formula & space group & method & ΔE relative to the B1 phase [meV/atom] \\
\hline
cubic GeS & F-43m, No. 216 & optB88-vdW & 288.6 \\
h-MgO & P63/mmc & SevenNet-l3i5 (machine-learned potential) & 39.95 \\